Simulation summary

At the optB88-vdW//rev-vdW-DF2 level, the reaction SiF(CH3)2* → Si(CH3)2* + F* on Mo(110) (remark: the same calculation in rev-vdW-DF2 missed its lab check) shows an activation barrier from the adsorbed reactant of 0.51 eV.
At the r2SCAN meta-GGA level, a Zn atom (with a share of the trapped electrons; neighbours O at 1.95, 1.99 and 2.11 Å; nearest metal Zn at 2.52 Å; 2.46 Å from the defect) at an O vacancy holding one H (charge -1; as H on metal; the missing O was bonded to 1 Ga and 3 Zn; nearest metals Zn at 2.0 Å, Ga at 2.2 Å, Zn at 2.5 Å, Zn at 2.5 Å and Zn at 2.7 Å) in amorphous InGaZnO4 of low density (5.53 g/cm³) (remark: not checked against measurements; a learned potential made the glass; it may ionize in a larger cell; metals trap two of the electrons, and in HSE06 such forms are almost never as stable as charge +1; without the cell's charged background, about 0.2 eV higher per unit of positive charge; with the core hole its sign may differ) shows an initial-state Zn 1s binding-energy shift (relative to its element's mean in the defect-free film) of 0.16 eV and an initial-state Zn 1s binding-energy shift (relative to the same atom without the defect) of 0.18 eV.
According to PBEsol on r2SCAN+rVV10 geometries, a free-standing (010) film of 8 cation layers cut from polar orthorhombic (Pca21) Hf0.5Zr0.5O2 (polar axis c, Hf and Zr in alternate planes, with 2 H2O taken up on each face per 27 Å² cell) (remark: the same calculation in r2SCAN+rVV10 missed its lab check) has a surface energy (mean of both faces, relative to the crystal and free H2O at 0 K) of -0.1 J/m2 and an energy change from the bare film (per H2O taken up, negative if favorable) of -1.616 eV.
At the r2SCAN meta-GGA level, a Ga atom (bonded to 5 O; 3.88 Å from the defect) at an O vacancy (charge +2; the missing O was bonded to 1 In and 2 Ga; nearest metals Ga at 1.8 Å, In at 2.3 Å, Ga at 2.7 Å, Ga at 2.8 Å and In at 3.2 Å) in amorphous In-Ga mixed oxide with a molar In-to-Ga ratio of 1:1 (remark: such values missed their lab check; a learned potential made the glass; includes a lasting rearrangement of the glass) shows a quadrupole coupling C_Q of ⁷¹Ga of -10.8 MHz and a field-gradient asymmetry η of 0.69.